SrGeSe2 (space group Pmc21) | r2SCAN and r2SCAN+rVV10 (remark: signs depend on the cell's orientation) | electronic part of the linear electro-optic coefficient r51 2.74 pm/V | electronic part of the linear electro-optic coefficient r33 1.57 pm/V | electronic part of the linear electro-optic coefficient r13 1.62 pm/V | electronic part of the linear electro-optic coefficient r42 0.34 pm/V | electronic part of the linear electro-optic coefficient r23 0.30 pm/V
ZnGa2Se2S2 (space group P1) | r2SCAN (remark: signs depend on the cell's orientation) | electronic part of the linear electro-optic coefficient r52 2.61 pm/V | electronic part of the linear electro-optic coefficient r41 2.58 pm/V | electronic part of the linear electro-optic coefficient r63 2.67 pm/V | electronic part of the linear electro-optic coefficient r43 0.42 pm/V | electronic part of the linear electro-optic coefficient r32 0.39 pm/V | electronic part of the linear electro-optic coefficient r22 0.25 pm/V
Ba2YScO5 (space group Cmc21) | r2SCAN (remark: signs depend on the cell's orientation) | electronic part of the linear electro-optic coefficient r13 0.71 pm/V | electronic part of the linear electro-optic coefficient r42 0.15 pm/V | electronic part of the linear electro-optic coefficient r23 0.14 pm/V | electronic part of the linear electro-optic coefficient r51 0.75 pm/V | electronic part of the linear electro-optic coefficient r33 -0.33 pm/V
CaZn2Si2O7·H2O (space group Aea2) | r2SCAN (remark: signs depend on the cell's orientation) | electronic part of the linear electro-optic coefficient r13 -0.22 pm/V | electronic part of the linear electro-optic coefficient r42 0.14 pm/V | electronic part of the linear electro-optic coefficient r33 0.08 pm/V | electronic part of the linear electro-optic coefficient r23 0.14 pm/V | electronic part of the linear electro-optic coefficient r51 -0.21 pm/V
ordered CdSe0.25S0.75 (space group Pmn21) | r2SCAN and r2SCAN+rVV10 (remark: signs depend on the cell's orientation) | electronic part of the linear electro-optic coefficient r33 1.98 pm/V | electronic part of the linear electro-optic coefficient r23 -1.01 pm/V | electronic part of the linear electro-optic coefficient r13 -1.01 pm/V | electronic part of the linear electro-optic coefficient r51 -0.99 pm/V | electronic part of the linear electro-optic coefficient r42 -1.00 pm/V
beta-silver(I) iodide (space group P63mc) | r2SCAN and r2SCAN+rVV10 (remark: signs depend on the cell's orientation) | electronic part of the linear electro-optic coefficient r33 -0.64 pm/V | electronic part of the linear electro-optic coefficient r13 0.44 pm/V | electronic part of the linear electro-optic coefficient r51 0.44 pm/V
BaGeB2S6 (space group P1) | r2SCAN (remark: signs depend on the cell's orientation) | electronic part of the linear electro-optic coefficient r22 -3.16 pm/V | electronic part of the linear electro-optic coefficient r31 1.85 pm/V | electronic part of the linear electro-optic coefficient r53 1.96 pm/V | electronic part of the linear electro-optic coefficient r11 -1.74 pm/V | electronic part of the linear electro-optic coefficient r12 1.31 pm/V | electronic part of the linear electro-optic coefficient r61 1.33 pm/V
SrTiGe2O7 (space group C2) | r2SCAN (remark: signs depend on the cell's orientation) | electronic part of the linear electro-optic coefficient r32 -0.77 pm/V | electronic part of the linear electro-optic coefficient r43 -0.77 pm/V | electronic part of the linear electro-optic coefficient r22 0.22 pm/V | electronic part of the linear electro-optic coefficient r41 0.78 pm/V | electronic part of the linear electro-optic coefficient r12 0.03 pm/V | electronic part of the linear electro-optic coefficient r52 0.77 pm/V
MgInAlO4 (space group P4122) | r2SCAN (remark: signs depend on the cell's orientation) | electronic part of the linear electro-optic coefficient r41 0.00 pm/V
La3Si2O7Cl3 (space group P21) | r2SCAN (remark: signs depend on the cell's orientation) | electronic part of the linear electro-optic coefficient r41 -0.14 pm/V | electronic part of the linear electro-optic coefficient r22 0.07 pm/V | electronic part of the linear electro-optic coefficient r32 -0.08 pm/V | electronic part of the linear electro-optic coefficient r43 -0.09 pm/V | electronic part of the linear electro-optic coefficient r63 -0.14 pm/V | electronic part of the linear electro-optic coefficient r52 -0.14 pm/V
lithium zinc antimonide (LiZnSb) (space group F-43m) | r2SCAN (remark: signs depend on the cell's orientation) | electronic part of the linear electro-optic coefficient r41 5.67 pm/V
MgCdZn2S4 (space group I-42m) | r2SCAN (remark: signs depend on the cell's orientation) | electronic part of the linear electro-optic coefficient r63 -1.27 pm/V | electronic part of the linear electro-optic coefficient r41 -1.27 pm/V